Computed values

[DFT (r2SCAN)] cesium hafnium bromide (space group P-3m1, trigonal): lowest optical phonon frequency at Γ (imaginary shown as negative) = 35.93 1/cm, average high-frequency dielectric constant = 3.209, directionally averaged long-wavelength refractive index = 1.792, birefringence n∥ − n⊥ relative to the optic axis = -0.028